According to GGA-PBEsol, Ag$_{2}$InSc$_{3}$ in P4/mmm, tetragonal has a calculated band gap of 0.00 eV.

According to HSE12s, Co8Ru in I4/mmm (remark: doubtful: the cell isn't fully relaxed) has a calculated band gap of 0.00 eV.

At the vdW-DF2 level, LiBiS in P21/m shows a calculated band gap of 0.00 eV.

At the HSE level, Ba2BiPO2Te3 in Cm shows a calculated band gap of 1.26 eV.

According to r2SCAN-L, Al$_{4}$InP$_{4}$Sb in R3m, rhombohedral has a calculated band gap of 0.60 eV.

At the PBE0 level, O$_{8}$Sb$_{2}$Sr$_{3}$ in R$\bar{3}$m, rhombohedral shows a calculated band gap of 5.22 eV.

Experiment gives unstrained CaO (Fm-3m) a band gap of 7.0 eV. According to HSE12, rock-salt CaO (-1.2% biaxial strain in the (110) plane) has a calculated band gap of 5.77 eV.

According to DFT-LDA, Ti2Mo2Ru in I4/mmm (+2.4% uniaxial strain along [100], other dimensions held) has a calculated band gap of 0.00 eV.